Calculated properties

Q: What does r2SCAN+rVV10 give for C₁₁H₁₄Cl₃NO₆ in P2₁?
A: The E_above_hull is 318 meV/atom, the energy of cohesion is 4.48 eV/atom and the calculated density is 1.70 g/cm³.